According to r2SCAN meta-GGA, the Si-H pair (Si(La)–Hᵢ) in hexagonal lanthanum oxide (P3̄m1) (charge +2, C1 but nearly Cs symmetry, atom: the defect's H, with 1 O and 3 La as neighbours) (remark: may depend on the cell's size and k-points) has a H...O separation to the closest acceptor toward which the O-H bond is directed of 2.1 Å, a R(O···O) to the nearest acceptor faced by the O–H group of 2.92 Å and a ∠O–H···O (nearest acceptor faced by O–H) of 142 °.